DFT results

Q: What does DFT (LDA) give for a (11-20)-oriented surface of Na1 Nb1 S1 Se1 (P-6m2) (6.8-Å-thick slab)?
A: The E_vac − E_CBM is 3.62 eV.

Task: estimate the HSE06@PBE result for an isolated sheet of O4 Sn3 Zn1 (remark: doubtful).
Answer: E_vac − E_CBM 2.14 eV

Q: What does DFT (r2SCAN) give for a (110)-oriented surface of zinc-blende indium antimonide (13.7-Å-thick slab)?
A: The E_vac − E_CBM is 3.82 eV.
Measurements on it find an electron affinity of 4.59 eV (single crystal, (110) face, photoelectric threshold minus gap).

Task: estimate the rev-vdW-DF2 result for a (010)-oriented surface of Ge1 Sn1 Te2 (Cm) (8.6-Å-thick slab).
Answer: E_vac − E_CBM 4.04 eV

Q: What does HSE06@PBE give for the (100) surface of HfSnS4 (P21) (18.6 Å film)?
A: The E_vac − E_CBM is 5.64 eV.

Q: What does DFT (PBE) give for a (10-10)-oriented surface of Ga1 In1 S3 (R32) (5.6-Å-thick slab)?
A: The E_vac − E_CBM is 4.42 eV.

Q: What does r2SCAN+D3(BJ)-ATM give for a neutral sulfur vacancy defect (site 3 of 5) in a sheet of S5 Sc4 Se1 (30-atom supercell) (remark: doubtful)?
A: The E_vac − E_CBM is 5.00 eV.

Task: estimate the HSE06@PBE result for a (010)-oriented surface of rubidium aluminate (Pna2_1) (8.0-Å-thick slab).
Answer: E_vac − E_CBM 1.54 eV

Q: What does PBE+D3(BJ) give for a (100) thin film of In2 N1 P1 (thickness: approx. 8 Å, indexing: ordered cell, substitution: Sb for outermost P)?
A: The E_vac − E_CBM is 4.01 eV.

Q: What does WC give for the (100) surface of rutile TiO2 (P42/mnm) (9.3 Å film)?
A: The E_vac − E_CBM is 5.41 eV.
Experimentally, TiO2 (rutile, P42/mnm) has an electron affinity of 3.9 eV (approximate).

Task: estimate the r2SCAN+D3(BJ) result for an isolated sheet of arsenic telluride (C2/m) (number of layers: 1).
Answer: E_vac − E_CBM 4.07 eV

Task: estimate the DFT (PBEsol) result for a (11-20)-oriented surface of Mg1 O2 Zn1 (R-3m) (7.5-Å-thick slab).
Answer: E_vac − E_CBM 4.03 eV

Task: estimate the r2SCAN+D3(BJ) result for a (110)-oriented surface of CaC2-type strontium carbide (11.6-Å-thick slab).
Answer: E_vac − E_CBM 2.80 eV

Task: estimate the HSEsol result for an isolated sheet of boron phosphide (P6_3/mmc) (number of layers: 1).
Answer: E_vac − E_CBM 4.10 eV

Task: estimate the PBE0@PBE result for a (110)-oriented surface of Ge1 Te4 Zr1 (Cmc2_1) (11.6-Å-thick slab).
Answer: E_vac − E_CBM 3.73 eV

Task: estimate the SCAN result for an isolated sheet of Ga1 In1 Se2 (R3m) (2L) (remark: doubtful).
Answer: E_vac − E_CBM 4.27 eV

Task: estimate the HSE06@PBE result for an isolated sheet of Se1 Te1 W1 (P-3m1) (3L) (remark: doubtful).
Answer: E_vac − E_CBM 3.14 eV

Q: What does PW91 give for a (010)-oriented surface of tantalum pentoxide (Cmmm) (19.5-Å-thick slab)?
A: The E_vac − E_CBM is 4.65 eV.
As measured, Ta2O5 (phase not stated) has an electron affinity of 3.3 eV.

Task: estimate the HSE06@PBE result for the (010) surface of NaLiAl2O4 (C2/m) (4.3 Å film).
Answer: E_vac − E_CBM 2.20 eV

Q: What does WC give for a (010) thin film of gallium(III) selenide (around 12 angstroms thick, outermost selenium swapped out for sulfur)?
A: The E_vac − E_CBM is 3.97 eV.

Task: estimate the WC result for an isolated sheet of zirconium nitride bromide.
Answer: E_vac − E_CBM 4.64 eV

Q: What does DFT (PBE) give for an isolated sheet of germanium selenide?
A: The E_vac − E_CBM is 3.40 eV.

Q: What does PBE+D3(BJ) give for an isolated sheet of Ga1 Se1 Te1 Tl1 (R3m) (2L) (remark: doubtful)?
A: The E_vac − E_CBM is 5.54 eV.

Q: What does DFT (r2SCAN) give for a (11-20)-oriented surface of α-germanium telluride (R3m) (8.4-Å-thick slab)?
A: The E_vac − E_CBM is 4.09 eV.
In the lab, GeTe (R3m) shows an electron affinity of 4.2 eV (2e+20 carriers per cm³, from Al-Al2O3-GeTe junction, tunnelling).